First-principles data

| Compound | Symmetry | System | Theory | Remark | Surface energy [J/m2] |
|---|---|---|---|---|---|
| (110)-oriented Br6 Cs2 Tc1 surface | #225 | 7.4 Å thick film | r2SCAN meta-GGA | - | 0.12 |
| (100)-oriented Ga2 Ir1 Ru1 Sr1 surface | #119 | 12.7 Å thick film | HSE03 | doubtful: it includes the strain energy of another functional's geometry | 1.46 |
| NiWO4 | P2/c | (010) surface, 11.2 Å film | vdW-DF | not the ground state; doubtful: it includes the strain energy of another functional's geometry | 0.92 |
| (010)-oriented ordered In0.5Ga1.5NSb surface | #8 | 7.6 Å thick film | DFT (PBEsol) | - | 0.40 |
| scheelite-type BaWO4 | I41/a | (001) surface, 6.3 Å film | DFT-LDA | doubtful: it includes the strain energy of another functional's geometry | 0.49 |
| (11-20)-oriented ordered Cd0.8Zn0.2S0.2Te0.8 surface | #160 | 8.9 Å thick film | vdW-DF2 | doubtful: it includes the strain energy of another functional's geometry | 0.23 |
| (010)-oriented Co1 Hf1 Si2 Zr1 surface | #12 | 7.7 Å thick film | BEEF-vdW | doubtful: it includes the strain energy of another functional's geometry | 2.58 |
| (11-20)-oriented Se1 Te1 Tl1 Y1 surface | #187 | 8.4 Å thick film | HSEsol | doubtful: it includes the strain energy of another functional's geometry | 0.52 |